formula  system  method  remark  result
anatase TiO$_{2}$ (I41/amd) with Sn/(Sn+Ti) = 1.56% (4.6×10²⁰ cm⁻³)  periodically doped with neutral impurities, r2SCAN cell parameters from before doping, excluding SOC  TASK on r2SCAN geometries  not checked against measurements  Ω$_{cell}$ × rms electron–dopant matrix element M$_{kk}$′ for k and k′ 0.66 Å⁻¹ apart at 0.12 eV from the band edge 58 eV Å³
P-site-doped BP (F-43m) with 6.7×10²⁰ Te atoms per cm³ (1.56% of that sublattice)  periodically doped with neutral impurities, r2SCAN cell parameters from before doping, excluding SOC  HSE06 on r2SCAN geometries  not checked against measurements  Ω$_{cell}$ × rms electron–dopant matrix element M$_{kk}$′ for k and k′ 0.69 Å⁻¹ apart at 0.04 eV from the band edge 27 eV Å³
InP:Sb (F-43m, [Sb] = 1.2×10²¹ cm⁻³, 6.25% of the P sublattice)  periodically repeated neutral impurity, at the pure host's r2SCAN+rVV10 lattice constants, SOC not included  LAK on r2SCAN geometries  not checked against measurements  Ω$_{cell}$ × rms electron–dopant matrix element M$_{kk}$′ for k and k′ 1.07 Å⁻¹ apart at 0.81 eV from the band edge 45 eV Å³
hexagonal ZnO (P63mc) in which Ca substitutes for 1.39% of the Zn (dopant concentration 5.9×10²⁰ cm⁻³)  periodically doped with neutral impurities, r2SCAN cell parameters from before doping, excluding SOC  r2SCAN  not checked against measurements  Ω$_{cell}$ × rms electron–dopant matrix element M$_{kk}$′ for k and k′ 0.40 Å⁻¹ apart at 0.54 eV from the band edge 48 eV Å³